Computed values

According to PBEsol on rescaled r2SCAN geometries, an added chlorine atom in amorphous Ta<sub>4</sub>N (one amorphous cell, energetically most favourable site, Ta 2.43 Å, Ta 2.46 Å, Ta 2.68 Å, Ta 2.76 Å, Ta 2.78 Å nearby, zero-point energy excluded) (remark: not checked against measurements; a most stable site has a host atom moved to another place, and a lower one may have been missed; a learned potential made the glass) has a solution energy at the most stable site (per atom, from Cl2 gas) of -0.59 eV.

At the DFT-PBEsol level, Pca21-phase Hf<sub>0.5</sub>Zr<sub>0.5</sub>O<sub>2</sub> with magnesium on 3.12% of its cation sites, 1.56% of its O sites vacant to compensate and a further 1.56% vacant without compensation (fully relaxed, single Zr<sub>16</sub>Hf<sub>15</sub>MgO<sub>62</sub> SQS) (remark: not checked against measurements) shows a lattice constant a of 5.218 Å, a lattice constant b of 5.035 Å and a lattice constant c of 5.063 Å.

At the r2SCAN+rVV10 level, the reaction SiH3* → SiH2* + H* (decomposition of an adsorbed fragment; the group's H moves to a surface Ga atom that is two bonds from its site, and its Si atom bonds to a surface As atom that is three or more bonds from its site) at two bonded surface atoms (Ga-SiH3 and As-H) on otherwise unpassivated GaAs(110) surface (in-plane supercell area 1.35 nm²) (remark: not checked against measurements) shows a reaction energy of 0.19 eV and a reaction energy (to the product, at the best site found) of 0.06 eV.

At the rev-vdW-DF2 level, the reaction CH3CHCHNCH3* → CH3CCHNCH3* + H* on Al/Cu-terminated θ-CuAl2(101) (remark: not checked against measurements; the surface itself rearranges) shows a reaction energy (each species adsorbed separately) of 0.12 eV.

At the r2SCAN on HSE06 geometries level, a Mg<sub>Hf</sub>-W<sub>Hf</sub> pair in HZO [Pc, monoclinic] (polar orthorhombic phase, Hf and Zr in alternate (001) planes, charge -2, spin 1, about C1 symmetry, nucleus: Zr with 7 O at 2.07 to 2.31 Å, 3.4 Å from the atom with the most spin) (remark: hardly checked against measurements for such a metal; the isotropic part lacks core polarization; in a test radical the isotropic part was over 25% off the all-electron value) shows an axial ⁹¹Zr hyperfine coupling b (A∥ = a + 2b) of -0.47 MHz.

According to r2SCAN+rVV10//rev-vdW-DF2, atomic N surface species on the Al-terminated (100) face of NiAl (remark: the same calculation in rev-vdW-DF2 missed its lab check) has a formation energy (against NH3(g) and H2(g)) of -0.67 eV.

At the DFT-HSE06 level, Be on Si's site next to vanadium (V, which isn't a vacancy) on Si's site in 4H-SiC [P63mc] (4H polytype, charge 0, spin 1/2, on the hexagonal site of Si and the quasi-cubic site of Si, about C1 symmetry, nucleus: V with 4 C at 1.85 to 1.97 Å, part of the defect, 4.45 Å from the atom with the most spin) shows a net spin on the atom (in its Voronoi cell) of 0.011 electrons, a net p spin on the atom (in its PAW sphere) of 0.001 electrons and a net d spin on the atom (in its PAW sphere) of 0.009 electrons.

According to DFT-r2SCAN, the N-N pair (interstitial N) in Mo [Im-3m] (108-site supercell) has a N-N distance (in the most stable configuration found) of 2.83 Å.